## a-InGaZnO$_{4}$ model prepared by cooling at 270 K/ps, O atom (neighbours Zn at 1.91 Å (which has 4 O), Zn at 1.92 Å (5 O), In at 2.03 Å (5 O)), quenched, defect-free, sample ID 3, 1 eV broadening applied, energy calibrant: measured ZnO peak
LAK with a full core hole on r2SCAN geometries results
remark: not checked against measurements; a learned potential made the glass
O K-edge XAS peak cross-section (1st of 4 peaks): 0.87 Mb
X-ray absorption cross-section σ at the 2nd of 4 O K-edge peaks: 0.76 Mb
maximum cross-section of the 3rd of 4 peaks in the O K-edge absorption spectrum: 0.55 Mb
O K-edge XAS peak cross-section (peak 4 of 4): 0.55 Mb

## a-InGaO (In:Ga = 3:1), O atom (neighbours In at 2.04 Å (which has 6 O), In at 2.06 Å (5 O), In at 2.07 Å (3 O); 3.63 Å from the defect) at an O vacancy (charge 0; the missing O was bonded to 4 In; nearest metals In at 1.8 Å, In at 2.2 Å, In at 2.3 Å, In at 2.4 Å and Ga at 3.6 Å), smeared by 1 eV, energy axis anchored to the peak position measured for ZnO
LAK with a full core hole on r2SCAN geometries results
remark: not checked against measurements; a learned potential made the glass
O K-edge XAS peak cross-section (1st of 4 peaks): 0.81 Mb
X-ray absorption cross-section σ at the 2nd of 4 O K-edge peaks: 0.82 Mb
maximum cross-section of the 3rd of 4 peaks in the O K-edge absorption spectrum: 0.60 Mb
O K-edge XAS peak cross-section (peak 4 of 4): 0.42 Mb

## amorphous oxide with a metal composition of In:Ga:Zn = 4:1:1, O atom (neighbours Zn at 1.94 Å (which has 5 O), In at 2.04 Å (6 O), In at 2.05 Å (5 O); 3.16 Å from the defect) at an O vacancy (charge 0; the missing O was bonded to 3 In and 1 Zn; nearest metals In at 1.9 Å, In at 2.0 Å, In at 2.4 Å, Zn at 2.7 Å and Ga at 3.6 Å), smeared by 1 eV, energy axis anchored to the peak position measured for ZnO
LAK with a full core hole on r2SCAN geometries results
remark: not checked against measurements; a learned potential made the glass; it may ionize in a larger cell
O K-edge XAS peak cross-section (1st of 4 peaks): 0.78 Mb
X-ray absorption cross-section σ at the 2nd of 4 O K-edge peaks: 0.72 Mb
maximum cross-section of the 3rd of 4 peaks in the O K-edge absorption spectrum: 0.61 Mb
O K-edge XAS peak cross-section (peak 4 of 4): 0.58 Mb

## a-InZnO (In:Zn = 1:1), O atom (of a hydroxyl; neighbours In at 2.15 Å (which has 6 O), In at 2.24 Å (5 O), In at 2.36 Å (6 O); H at 1.065 Å; 1.06 Å from the defect) at interstitial H (charge +1; as a hydroxyl; nearest metals In at 2.6 Å, In at 2.6 Å, In at 2.7 Å, In at 2.8 Å and In at 2.8 Å), smeared by 1 eV, energy axis anchored to the peak position measured for ZnO
LAK with a full core hole on r2SCAN geometries results
remark: not checked against measurements; a learned potential made the glass; includes a lasting rearrangement of the glass
O K-edge XAS peak cross-section (1st of 2 peaks): 0.80 Mb
X-ray absorption cross-section σ at the 2nd of 2 O K-edge peaks: 1.30 Mb

## amorphous oxide with a metal composition of In:Ga:Zn = 3:1:2, O atom (neighbours In at 2.03 Å (which has 5 O), In at 2.05 Å (6 O), In at 2.08 Å (6 O)), quenched, defect-free, sample ID 3, 1 eV broadening applied, energy calibrant: measured ZnO peak
LAK with a full core hole on r2SCAN geometries results
remark: not checked against measurements; a learned potential made the glass
O K-edge XAS peak cross-section (1st of 3 peaks): 1.12 Mb
X-ray absorption cross-section σ at the 2nd of 3 O K-edge peaks: 0.65 Mb
maximum cross-section of the 3rd of 3 peaks in the O K-edge absorption spectrum: 0.38 Mb

## amorphous oxide with a metal composition of In:Ga:Zn = 5:1:6, O atom (neighbours In at 2.15 Å (which has 6 O), In at 2.17 Å (5 O), In at 2.22 Å (6 O), Zn at 2.34 Å (5 O)), quenched, defect-free, sample ID 1, 1 eV broadening applied, energy calibrant: measured ZnO peak
LAK with a full core hole on r2SCAN geometries results
remark: not checked against measurements; a learned potential made the glass
O K-edge XAS peak cross-section (1st of 4 peaks): 1.01 Mb
X-ray absorption cross-section σ at the 2nd of 4 O K-edge peaks: 0.62 Mb
maximum cross-section of the 3rd of 4 peaks in the O K-edge absorption spectrum: 0.62 Mb
O K-edge XAS peak cross-section (peak 4 of 4): 0.35 Mb

## amorphous In-Ga-Zn oxide (In:Ga:Zn = 5:1:3), O atom (neighbours Zn at 2.11 Å (which has 4 O), In at 2.12 Å (5 O), Zn at 2.20 Å (5 O), In at 2.32 Å (5 O); 2.54 Å from the defect) at an O vacancy (charge +2; the missing O was bonded to 3 In; nearest metals In at 2.3 Å, In at 2.6 Å, In at 2.6 Å, Zn at 2.9 Å and In at 2.9 Å), 1 eV broadening, energy scale calibrated to ZnO's measured peak
r2SCAN with half a core hole results
remark: not checked against measurements; a learned potential made the glass
O K-edge XAS peak cross-section (1st of 2 peaks): 1.06 Mb
X-ray absorption cross-section σ at the 2nd of 2 O K-edge peaks: 1.08 Mb

## a-InGaO (In:Ga = 1:1), O atom (neighbours In at 2.00 Å (which has 4 O), In at 2.04 Å (5 O)), quenched, defect-free, sample ID 4, 1 eV broadening applied, energy calibrant: measured ZnO peak
r2SCAN with a full core hole results
remark: not checked against measurements; a learned potential made the glass
O K-edge XAS peak cross-section (1st of 5 peaks): 0.76 Mb
X-ray absorption cross-section σ at the 2nd of 5 O K-edge peaks: 0.65 Mb
maximum cross-section of the 3rd of 5 peaks in the O K-edge absorption spectrum: 0.64 Mb
O K-edge XAS peak cross-section (peak 4 of 5): 0.47 Mb
O K-edge XAS peak cross-section (peak 5 of 5): 0.52 Mb

## amorphous oxide with a metal composition of In:Ga:Zn = 1:1:4, O atom (neighbours Zn at 2.01 Å (which has 4 O), In at 2.10 Å (5 O), Zn at 2.10 Å (5 O), In at 2.17 Å (5 O)), quenched, defect-free, sample ID 3, 1 eV broadening applied, energy calibrant: measured ZnO peak
r2SCAN with half a core hole results
remark: not checked against measurements; a learned potential made the glass
O K-edge XAS peak cross-section (1st of 4 peaks): 0.76 Mb
X-ray absorption cross-section σ at the 2nd of 4 O K-edge peaks: 0.91 Mb
maximum cross-section of the 3rd of 4 peaks in the O K-edge absorption spectrum: 0.96 Mb
O K-edge XAS peak cross-section (peak 4 of 4): 0.53 Mb

## amorphous form of In$_{2}$O$_{3}$, O atom (neighbours In at 2.04 Å (which has 4 O), In at 2.09 Å (5 O), In at 2.14 Å (4 O)), quenched, defect-free, sample ID 3, 1 eV broadening applied, energy calibrant: measured ZnO peak
LAK with a full core hole on r2SCAN geometries results
remark: not checked against measurements; a learned potential made the glass
O K-edge XAS peak cross-section (1st of 3 peaks): 0.87 Mb
X-ray absorption cross-section σ at the 2nd of 3 O K-edge peaks: 0.87 Mb
maximum cross-section of the 3rd of 3 peaks in the O K-edge absorption spectrum: 0.32 Mb

## amorphous oxide with a metal composition of In:Ga:Zn = 2:1:1, O atom (neighbours Ga at 2.01 Å (which has 5 O), In at 2.03 Å (4 O), In at 2.27 Å (5 O), In at 2.27 Å (5 O); 2.59 Å from the defect) at an O vacancy (charge 0; the missing O was bonded to 4 In; nearest metals In at 1.7 Å, In at 1.9 Å, In at 2.4 Å, In at 2.7 Å and In at 3.6 Å), smeared by 1 eV, energy axis anchored to the peak position measured for ZnO
LAK with a full core hole on r2SCAN geometries results
remark: not checked against measurements; a learned potential made the glass
O K-edge XAS peak cross-section (1st of 3 peaks): 0.75 Mb
X-ray absorption cross-section σ at the 2nd of 3 O K-edge peaks: 0.94 Mb
maximum cross-section of the 3rd of 3 peaks in the O K-edge absorption spectrum: 0.70 Mb

## amorphous oxide with a metal composition of In:Ga:Zn = 10:1:1, O atom (neighbours Zn at 1.97 Å (which has 4 O), In at 2.09 Å (5 O), In at 2.20 Å (6 O), In at 2.20 Å (6 O)), quenched, defect-free, sample ID 2, 1 eV broadening applied, energy calibrant: measured ZnO peak
LAK with a full core hole on r2SCAN geometries results
remark: not checked against measurements; a learned potential made the glass
O K-edge XAS peak cross-section (1st of 2 peaks): 1.20 Mb
X-ray absorption cross-section σ at the 2nd of 2 O K-edge peaks: 0.74 Mb